Task: estimate the PBEsol result for the neutral Br vacancy in a sheet of BiSeBr (36-atom cell, chemical potentials of the pure elements).
Answer: ΔE<sub>f</sub> 2.14 eV

Q: What does vdW-DF3-opt2 give for a neutral S vacancy (site 4 of 4) in Cd5ZnS4Se2 (space group P3m1) (36-atom cell, from the pure elements) (remark: doubtful: it includes the strain energy of another functional's geometry)?
A: The ΔE<sub>f</sub> is 2.57 eV.

Q: What does PET-MAD-S 1.6 (machine-learned potential) give for the neutral Pd vacancy (14-fold site) in monoclinic intermetallic YPd<sub>8</sub>Cu<sub>4</sub> (space group C2/m, #12) (26-atom cell, chemical potentials of the pure elements)?
A: The ΔE<sub>f</sub> is 1.44 eV.

Task: estimate the r2SCAN+SOC result for a neutral native Ta interstitial in rhombohedral tantalum niobium carbide (TaNb<sub>5</sub>C<sub>3</sub>) (space group R3, #146) (36-atom cell, chemical potentials of the pure elements).
Answer: ΔE<sub>f</sub> 7.20 eV

Q: What does PET-OMAD-S (machine-learned potential) give for neutral Rh on the Sb site in cubic rhodium gallium antimonide (RhGaSb) (space group F-43m, #216) (24-atom cell, chemical potentials of the pure elements)?
A: The ΔE<sub>f</sub> is 1.06 eV.

Q: What does HSE06 give for neutral Sc on the Al site in tetragonal scandium gallium aluminum nitride (ScGa<sub>2</sub>AlN<sub>4</sub>) (space group P-4m2, #115) (32-atom cell, chemical potentials of the pure elements) (remark: doubtful: it includes the strain energy of another functional's geometry)?
A: The ΔE<sub>f</sub> is -0.04 eV.

Q: What does SCAN give for a neutral Sc vacancy in Sc3Ir2In3 (space group P-62m) (24-atom cell, from the pure elements) (remark: doubtful: it includes the strain energy of another functional's geometry)?
A: The ΔE<sub>f</sub> is 4.32 eV.

Q: What does r2SCAN give for a neutral native Te interstitial in triclinic Cd<sub>6</sub>ZnSe<sub>3</sub>Te<sub>4</sub> (space group P1, #1) (28-atom cell, chemical potentials of the pure elements)?
A: The ΔE<sub>f</sub> is 1.89 eV.

Task: estimate the r2SCAN+SOC result for the neutral Pd vacancy (next to 4 Sb) in tetragonal BaPd<sub>2</sub>PSb (space group I4/mmm, #139) (30-atom cell, chemical potentials of the pure elements) (remark: doubtful: it includes the strain energy of another functional's geometry).
Answer: ΔE<sub>f</sub> 1.04 eV

Task: estimate the r2SCAN result for neutral Ag on the Ni site in tetragonal intermetallic Mg<sub>2</sub>NiAg (space group P4/mmm, #123) (32-atom cell, chemical potentials of the pure elements).
Answer: ΔE<sub>f</sub> -0.01 eV

Q: What does PBEsol give for a neutral Cu vacancy (site 1 of 4) in AgCu3In (space group P-1) (30-atom cell, from the pure elements)?
A: The ΔE<sub>f</sub> is 0.74 eV.

Task: estimate the r2SCAN result for the neutral La vacancy in tetragonal lanthanum aluminum silicide (LaAl<sub>3</sub>Si) (space group I4mm, #107) (25-atom cell, chemical potentials of the pure elements).
Answer: ΔE<sub>f</sub> 3.22 eV

Q: What does rVV10 give for the neutral Se vacancy (site 2 of 5) in trigonal Pt<sub>4</sub>S<sub>2</sub>Se<sub>5</sub>Te (space group P3m1, #156) (36-atom cell, chemical potentials of the pure elements)?
A: The ΔE<sub>f</sub> is 1.78 eV.

Q: What does PET-OMat-S (machine-learned potential) give for the neutral Cu vacancy in trigonal intermetallic Ti<sub>2</sub>Ni<sub>3</sub>Cu (space group P-3m1, #164) (36-atom cell, chemical potentials of the pure elements)?
A: The ΔE<sub>f</sub> is 1.77 eV.

Q: What does AM05 give for a neutral native Ga interstitial in tetragonal intermetallic ScRhGaAl<sub>4</sub> (space group P4/mmm, #123) (28-atom cell, chemical potentials of the pure elements) (remark: doubtful: it includes the strain energy of another functional's geometry)?
A: The ΔE<sub>f</sub> is 1.43 eV.

Q: What does SevenNet-0 (machine-learned potential) give for neutral Se on the S site (site 1 of 3) in rhombohedral Hg<sub>2</sub>Zn<sub>3</sub>S<sub>3</sub>Se<sub>2</sub> (space group R3m, #160) (40-atom cell, chemical potentials of the pure elements)?
A: The ΔE<sub>f</sub> is -0.01 eV.